Calculated properties

diamond cubic silicon (No. 227), N_Si–Te_Si, charge +1, atom: N with 3 Si at 1.83 to 1.84 Å, part of the defect
functional: HSE06 ΔSCF on r2SCAN geometries
remark: such values missed their lab check; one k-point can split like atoms by about 0.3 eV
core-level N 1s binding-energy shift (relative to N on Si's site at charge -1): 0.75 eV

N on O's site in amorphous InGaZnO4 (cooled at 270 K/ps), at an O site originally bonded to Ga at 1.88 Å, In at 2.08 Å, Zn at 2.28 Å, In at 2.36 Å
functional: DD-PBE0
remark: a learned potential made the glass; not checked against measurements, and a related check on crystals missed; one site in one model
reaction energy of filling the O vacancy (negative if favourable) (from ½N2, charge 0 when empty and -1 when filled, Fermi level at the conduction band minimum): 0.10 eV
reaction energy of filling the O vacancy (negative if favourable) (from ½N2, charge +2 when empty and -1 when filled, Fermi level at the conduction band minimum): -1.22 eV

pair of neutral Kr and In atoms in vacuum, lowest electronic state found, relative to the separated-atom limit
functional: scalar-relativistic LDA
remark: not checked against measurements
interaction energy (3.5 Å apart): -0.109 eV

initially clean InP(110) after adsorption of 10.9 H atoms per nm², removal of one surface atom as PH3(g), 1.47 nm² slab cell
functional: HSE06//r2SCAN+rVV10
remark: not checked against measurements; a rebuilt layer, which a real surface needn't reach; an upper bound
removal energy (at the easiest site found, with any ligands taken from the surface): 0.72 eV

HN(CH3)2 adsorbed on Mo(111)
functional: optB88-vdW//rev-vdW-DF2
remark: the same calculation in rev-vdW-DF2 missed its lab check
adsorption energy (negative if bound): -1.36 eV
formation energy (against CH4(g), NH3(g) and H2(g)): 0.52 eV

vacant O site near the boundary between Al2O3 and Al0.25Ga0.75N(0001), 1.1 Å into amorphous Al2O3 from interface 1, Ga face (0001) of Al0.25Ga0.75N against Al2O3, site bonded to 2 Al + 1 Ga
functional: DFT-HSE06
remark: one site in one model; shallow levels aren't counted; a lower structure may be missing
stable charge with the Fermi level at the VBM of Al0.25Ga0.75N: 2 e
stable charge with the Fermi level at the CBM of Al0.25Ga0.75N: 0.00 e

the gas-phase reaction GeH3(NH2) → GeH2(NH2) + H
functional: ωB97M(2)//PBE0-D3(BJ)
bond dissociation enthalpy at 298 K: 341.8 kJ/mol

the superlattice extrinsic stacking fault on (1 1 1) with displacement vector 1/3[-1 -1 2] on each of two planes in L12 Al3Li
functional: r2SCAN + Landauer transport
remark: this method missed its lab check on pure metals' clean boundaries
specific resistance: 0.458 fΩ m²
mean electron reflection probability: 29.1 %
Landauer conductance per area: 0.6363 ×10¹⁵ S/m²

near-interfacial O_i defect in an a-Al2O3/a-InGaZn4O7 stack, interface #2, 0.6 Å into a-InGaZn4O7, bonds: In ×1, O ×1, Zn ×1 for charge 0 and Al ×1, In ×2, Zn ×1 for charge -2
functional: TASK
remark: one site in one model; a metastable level in HSE06; the glass itself may hold the carrier; not converged with the cell's size; the same calculation in HSE06 missed its lab check
transition level above valence band of amorphous InGaZn4O7 (0/-1): 0.64 eV
transition level above valence band of amorphous InGaZn4O7 (-1/-2): 0.42 eV

breakdown of surface-bound Al(N(CH3)2)I2 into AlI2 and N(CH3)2 adsorbates on the aluminum-terminated (110) face of γ-phase TiAl
functional: RPBE//rev-vdW-DF2
activation barrier from the adsorbed reactant: 0.70 eV
energy of the transition state relative to the gas-phase reactant: -0.64 eV

clean copper (111) surface, reaction Mo(CO)6 → Mo(CO)5* + CO*, in-plane cell area 0.88 nm²
functional: RPBE//r2SCAN+rVV10
remark: not checked against measurements
reaction energy (from the separated reactants to the adsorbed products): 0.74 eV

fluorosilicate glass (SiOF) with 7% F (modelled as Si36F8O68), reaction Si-O + NH3 → Si-NH2 + H-O of one molecule with one Si-O bond, at one 1.63 Å bond picked for a low transition state and for a low product, with the attacked Si bonded to 4 O, and the leaving O to 2 Si at an angle of 123° to the bond
functional: rev-vdW-DF2 on r2SCAN+rVV10 geometries
remark: barely checked against measurements; the glass is a bond-switching model; other bonds change too; probably about 0.2 eV too low, to judge by coupled cluster on molecules; includes the molecule's move from another atom, where it may react more easily
activation barrier (from the molecule's lowest state beside the bond): 0.72 eV